First-principles data

At the r2SCAN meta-GGA level, decohesion at a (111) layer of indium atoms substituting for iridium in iridium (Fm-3m) (In coverage 3.91 atoms nm⁻² or 1 per 4 primitive 1×1 cells, no net cell charge, cleavage through a 2.22 Å interlayer gap) (remark: not checked against measurements) shows a W_sep(with In) − W_sep(pure) per In atom for rigid cleavage of -0.88 eV, an ideal cleavage strength (rigid separation) of 37.1 GPa and a relative change in maximum cleavage stress compared with the pristine crystal of -12.6 %.